DFT results

orthorhombic In₄S₃ [Pnnm], temperature: 600, bands: hse06, carriers: electrons, doping: 19 / r2SCAN's bands fitted to HSE06's (with spin-orbit coupling) / band gap of the bands used, in HSE06 with spin-orbit coupling: 1.13 eV
Mg4Ni6Ge2AsO16 [C2/m], (001) surface / r²SCAN / surface energy: 1.55 J/m²